| compound | symmetry | case | method | remark | result |
|---|---|---|---|---|---|
| gaseous LaCp2(OiPr) | - | - | PBE0-D3(BJ) | - | closest La-C separation between the central atom and its ligands 2.814 Å; longest La-C bond length, centre to ligand 2.837 Å; La-O bond distance, center to ligand 2.128 Å; central La atomic charge from intrinsic atomic orbitals 1.20 e; atoms-in-molecules (AIM) charge of the central La atom 1.99 e |
| restructured amorphous InGaZnO₄ bearing OH groups, of which 1.7 per nm² have been replaced with bromine | - | 1.16 nm² surface cell | r2SCAN+rVV10 | one patch of a glass that a learned potential made | shift of the vacuum level from the unmodified surface, relative to the potential deep in the slab 0.64 eV |
| isolated neutral Zr–Tl diatomic system | - | lowest-energy state found, separate α and β spatial orbitals | scalar-relativistic ωB97M-V | unlike r2SCAN's | net number of unpaired spins at a separation of 0.8 Å 1; net number of unpaired spins at a separation of 1.3 Å 3; net number of unpaired spins at a separation of 1.4 Å 3; net number of unpaired spins at a separation of 1.5 Å 3; net number of unpaired spins at a separation of 1.8 Å 1; net number of unpaired spins at a separation of 2 Å 1 |
| gas-phase reaction ZnH(NEt2) → Zn(NEt2) + H | - | - | a collision-limit estimate on r2SCAN-D4//PBE0-D3(BJ) | not checked against measurements | maximum possible log10 k∞ at 200 °C, k∞ in s⁻¹ -20.2; maximum possible log10 k∞ at 300 °C, k∞ in s⁻¹ -13.7; maximum possible log10 k∞ at 400 °C, k∞ in s⁻¹ -9.1 |
| wurtzite AlN with Mg on 4.17% of the cation sites and Hf on 4.17% of the cation sites | - | stress-free, one quasi-random Al44Mg2Hf2N48 cell, uniform polarization reversal through the layered hexagonal structure | r2SCAN+rVV10 | - | average volume per cation in the transition-state structure 20.13 Å³; axial ratio c/a of the saddle-point configuration 1.303; calculated energy band gap (at the transition state) 3.49 eV |
| adsorbate-free Pt(111) | - | C atom (in C8H10O2Ru; bonded to 3 H and C; one of 2 alike) of the adsorbed product of the step Ru(dmbd)(CO)3 → Ru(dmbd)(CO)2* + CO* (dmbd = 2,3-dimethylbutadiene), coverage 0.94 × 10¹⁴ cm⁻² | RPBE ΔSCF on r2SCAN+rVV10 geometries | not checked against measurements; the program warned about the relaxation's electronic state; the product may have lower forms | core-level C 1s binding-energy shift (relative to C bonded to 3 H and C in gaseous Ru(dmbd)(CO)3, after adding the adsorbate-free surface's work function) -1.15 eV |
| free-standing (100) slab of monoclinic (P21/c) Hf₀.₅Zr₀.₅O₂ with 6 cation layers | - | alternate-plane Hf/Zr ordering, 2 O_ads (peroxo) per 27 Å² on each side | r2SCAN+rVV10 | not checked against measurements | cation interlayer distance d_1,2, counted from the surface and averaged over the two sides of the slab 2.306 Å; cation interlayer distance d_2,3, counted from the surface and averaged over the two sides of the slab 2.793 Å; cation interlayer distance d_3,4, counted from the surface and averaged over the two sides of the slab 2.256 Å |
| alpha-quartz SiO₂ | - | nearest-neighbor C_Si–B_Si pair, charge 0, spin 1/2, about C1 symmetry, nucleus: O with 2 Si at 1.60 to 1.62 Å, 2.55 Å from the atom with the most spin | HSE06 | - | principal component of A(¹⁷O) with the smallest absolute value -12.0 MHz; principal component of A(¹⁷O) with the second-largest magnitude -12.4 MHz; largest-magnitude principal value of the ¹⁷O hyperfine tensor -26.5 MHz; core contribution to the ¹⁷O Fermi contact term 3.33 MHz |
| NiCl₂(10-14) + 1 NiCl₂ unit | - | reaction Ni* + TMEDA(g) → Ni(TMEDA)* (TMEDA = tetramethylethylenediamine) at the added Ni atom (originally bonded to 4 Cl), 1.44 nm² surface cell | RPBE//r2SCAN+rVV10 | not checked against measurements; its electronic state is in doubt | ΔE_uptake of the ligand -0.68 eV |
| Cu in place of one Si atom 2.7 Å below the Si-terminated hexagonal MoSi2(10-11) surface | - | - | rev-vdW-DF2 | - | perpendicular height of copper measured from the outermost atoms of the clean surface -2.80 Å; Cu displacement from the ideal lattice site 0.09 Å; nearest-neighbor Cu–Si distance 2.46 Å; nearest-neighbor Cu–Mo distance 2.61 Å; net Bader charge of Cu -0.24 e; maximal displacement magnitude among host atoms 0.18 Å |
| Al3Ta | I4/mmm | Cl on Al's site, the 2b Al site, D022 structure | PBEsol + defect scattering theory | not checked against measurements; only the initial slope, as a whole at.% may add far less; spin-orbit coupling would change it | direction-averaged residual resistivity per atomic percent in the dilute limit 184 μΩ cm per at.% |
| freestanding ZrO₂ membrane with (100) faces and 8 cation layers, derived from the tetragonal P42/nmc polymorph | - | indexing cell: 3.6 × 3.6 × 5.2 Å, surface substitution: O → 2 F, count on each face: 3 per 37 Å² cell | one-shot HSE06 on r2SCAN+rVV10 orbitals and geometries | not checked against measurements; it may have no barrier to the lower form; rough, as the bare film leaves this phase; only metastable | reaction energy ΔEr of the pristine film with HF, releasing H₂O, per O replaced by 2 F (negative if favourable) -1.541 eV |
| amorphous HfO₂ with 6.7×10¹⁴ OH/cm² | - | reaction O-H* + Hf(OtBu)4 → O-Hf(OtBu)3* + tBuOH (Hf(OtBu)4 = tetrakis(tert-butoxo)hafnium) at a full inhibitor layer of aniline (bound by aniline + OH* → C6H6N* + H2O; 4.2 per nm²), less one molecule per cell,, 10 Pa gas pressure, 1.19 nm² cell | transition-state theory on HSE06-D3(BJ)//r2SCAN+rVV10 | not checked against measurements; a surface atom is drawn up, over an unknown barrier; an unconfirmed saddle; crowded by its periodic images; one patch of a glass that a learned potential made; with estimated vibrations | Arrhenius activation energy Ea with the adsorbed state as initial state, T = 250 °C 1.60 eV; log10 of the rate constant from the adsorbed state in s⁻¹ at 250 °C -4.6 |
| polar orthorhombic ZrO₂ (space group 29) with cation-site Mg at 3.12% and compensating O vacancies on 1.56% of the O sublattice | - | uniform switching with polar-spacer interchange, (111) film, ε_biax = +2%, one quasirandom Zr₃₁MgO₆₃ cell | HSE06 on r2SCAN+rVV10 geometries | not checked against measurements | ferroelectric switching barrier 27.0 meV per formula unit |
| Σ73 (11 5 0)[001] symmetric tilt grain boundary in bcc Mo | - | - | PBEsol | the same calculation in r2SCAN missed its lab check | GBE (grain boundary energy) 2.246 J/m² |
| C | Fd-3m | in tension along [111], other stresses relaxed | RPBE | the same calculation in r2SCAN missed its lab check | ideal tensile strength (ITS, first local maximum in true stress) 79.1 GPa |
| Si | Fd-3m | substitutional Al on the Si site at the 90° Shockley partial dislocation, Burgers vector 1/6⟨112⟩, line along ⟨110⟩, glide plane (111), core structure: glide set, with the double-period reconstruction, one defect per 15.4 Å of line | r²SCAN | - | dNN(Al) at the dislocation core, q = -1 2.44 Å; Löwdin charge on Al at the dislocation core in charge state -1 0.04 e; distance from the dislocation core center to the most stable site, q = -1 4.1 Å; excess Voronoi volume, in the undecorated dislocation core, of the lowest-energy site for defect charge -1 6.6 % |
| clean Ge(100)-p(2×2) surface with asymmetric dimers | - | O atom (bonded to H and C) of intact adsorbed HCOOH, coverage 0.78 × 10¹⁴ cm⁻² | r2SCAN+rVV10 | - | bond distance R(O–H) 1.01 Å; bond distance R(O–C) 1.29 Å; height above the topmost non-hydrogen atom of the adsorbate-free surface 2.0 Å |
| silicon oxycarbide (amorphous, 9 at% C, 0 at% H, model formula Si₄₂C₁₀O₆₄) | - | reaction Si-O + H2O → Si-OH + H-O of one molecule with one Si-O bond, attack at the Si of one SiO3C1 unit, 1.63 Å bond taken as typical, leaving O shared by 2 Si with a bridging angle of 139° | r2SCAN+rVV10 | not checked against measurements; the glass is a bond-switching model; other bonds change too | relative energy ΔE of the reactant complex (free gas + empty glass = 0) 0.43 eV |
| gas-phase reaction V(SH)4 → V(SH)3 + SH | - | - | ωB97M-V//PBE0-D3(BJ) | not checked against measurements; unsure, as CCSD(T) disagrees | bond strength as the dissociation enthalpy at T = 298 K 232.4 kJ/mol; ΔG_rxn at 298 K and 1 bar 181 kJ/mol; ΔG_rxn at 500 K and 1 bar 147 kJ/mol; ΔG_rxn at 700 K and 1 bar 114 kJ/mol |
| Si–Si scission by HF₂⁻(aq) at SiHF-Si in a Si(100) cluster model (edge site, H-terminated Si10 cage) | - | associative attack at 1 molar etchant, with 3 more water molecules included explicitly | ωB97M-V/C-PCM//B3LYP-D4 | this method missed its lab check; B3LYP-D4 and ωB97M-V disagree, so the saddle may be misplaced | overall free-energy barrier ΔG‡ (25 °C, largest climb from the reactants or any earlier minimum) 65.8 kJ/mol; log10 k (Eyring, per bond, k in s⁻¹, 25 °C, 1 M etchant) 1.3 |
| cubic BAs | - | Ge_As defect | r2SCAN with HSE06 band edges + a hydrogenic model with r2SCAN's band mass | this method missed its lab check | trap level Et − Ev (0/-) 0.07 eV; trap depth Ec − Et (0/-) 1.76 eV |
| porous carbon-doped oxide (SiCOH) with a methyl-to-silicon ratio of 2:3 (Si₂₇C₁₈O₄₅H₅₄ supercell) | - | one Ne atom, at the bottleneck of one simulation cell, centered 2.89 Å from the nearest atom of the unperturbed glass, shortest guest–host contact Ne···H 2.91 Å | r2SCAN+rVV10 | the glass is a bond-switching model; a lower path may be missing; the top is approximate, as no saddle converged | distance covered in the barrier-crossing hop 2.2 Å; largest net host-atom displacement for the hop across the barrier 0.1 Å; ΔE‡ for that one hop from the shallower to the deeper site (coarser settings) 0.00 eV; diffusion barrier of that individual hop from its more stable site, with coarser settings 0.01 eV |
| NiCp2 adsorbed on Ni(111) | - | - | rev-vdW-DF2 | - | ΔE_ZPE upon adsorption -0.05 eV; q_Bader(ads) 0.02 e; ΔΦ upon adsorption (1 adsorbate per 1.32 nm²) -1.26 eV; maximum harmonic vibrational wavenumber of the adsorbate 3156 cm⁻¹ |
| gaseous BiH2(SH) | - | - | PBE0-D3(BJ) | - | dipole moment 2.44 D; HOMO energy level -7.11 eV; calculated E_gap (HOMO-LUMO) 5.64 eV; zero point energy 56.2 kJ/mol; absolute entropy at 298 K (standard state) 304 J/(mol K); harmonic wavenumber of the most intense infrared absorption 1824 cm⁻¹ |
| bare AlN(10-10) | - | etch step *NH + HBr(g) → Br (on 1 Al) + *NH-H (HBr splitting its H-Br bond; once the site has reacted with 1 HBr), 0.93 nm² cell | HSE06-D3(BJ)//r2SCAN+rVV10 | - | calculated E_gap (thin slab, incl. surface states, before reaction) 3.73 eV; energy of the highest occupied state of the initial slab, referenced to vacuum -6.75 eV; lowest unoccupied level of the slab relative to the vacuum level before reaction -3.02 eV; calculated transition-state bandgap of the thin slab with surface states 3.64 eV; calculated band gap of the thin slab with adsorbed products, including surface states 3.99 eV |
| Mo(CO)6 adsorbed on bare α-MoO3(010) | - | coverage 0.77 per nm², intact | r2SCAN+rVV10 | - | surface preparation energy (distortion to the adsorption geometry) 0.04 eV; adsorbate distortion energy 0.02 eV; interaction energy of adsorbate and substrate frozen in their adsorbed geometries -0.53 eV; non-local van der Waals contribution to the adsorption energy -0.39 eV |
| the first transition state in the aqueous oxidation of the Ge-Si bond of GeH2(SiH3)-SiH3 (a cluster model of SiGe) by HO2⁻ | - | 3 further explicit waters, etchant at 1 mol/L, multistep oxidation; at this point: Si-O forms | ωB97M-V/SMD//B3LYP-D4 | - | Wiberg bond order between the central Ge and the leaving Si 0.99; net atomic charge of the germanium centre from intrinsic atomic orbitals 0.05 e; IAO charge q(Si) of the leaving atom 0.47 e |
| protolytic ligand substitution of PtCl₂(CO)₂(g) with CH₃CH(CH₃)OH(g) that produces Pt(CH₃CH(CH₃)O)Cl(CO)₂(g) and releases HCl(g) | - | - | r2SCAN-D4//ωB97X-D3(BJ) | the same calculation in ωB97M-V missed its lab check on activation energies | enthalpy of the singlet transition state for step 1 of 2 relative to the separated reactants at 298 K 90.3 kJ/mol |
| gaseous PbH2⁺ | - | doublet, in loosely held pieces, cation of: lead dihydride | ωB97X-D3(BJ) | - | zero point energy (ZPE) 0.327 eV |
| cubic GaSb | - | Co_Ga defect | r2SCAN+rVV10 | - | r_min(Co–Sb), charge state q = 0 2.51 Å; distance of the Co atom from the lattice site, charge 0 0.09 Å; r_min(Co–Sb), charge state q = -1 2.53 Å; distance of the Co atom from the lattice site, charge -1 0.08 Å |
| a-InGaZnO (In:Ga:Zn = 1:3:2) | - | Zn atom (bonded to 4 O; to 5 O without the defect; 2.35 Å from the defect) at an O vacancy holding one H (charge +1; as H on metal; the missing O was bonded to 3 Ga and 1 Zn; nearest metals Ga at 1.8 Å, Ga at 2.2 Å, Ga at 2.3 Å, Zn at 2.3 Å and Ga at 2.9 Å) | HSE06 on r2SCAN geometries | such values missed their lab check; a learned potential made the glass | ⁶⁷Zn quadrupolar coupling constant C_Q 20.9 MHz |